Calculations on the (001) surface of CdHg4Se4Te [I-4m2] with r²SCAN yield a γ_surf of 0.1 J/m^2.

With r²SCAN, we obtain for the (100) surface of ErTb6Te8 [Fm-3m] a γ_surf of 0.5 J/m^2.

Calculations on the (0001) surface of hexagonal GST with r2SCAN+rVV10 yield a γ_surf of 0.2 J/m^2.

With r2SCAN+rVV10, we obtain for the (14-50) surface of F6InSb [R-3] a γ_surf of 0.2 J/m^2.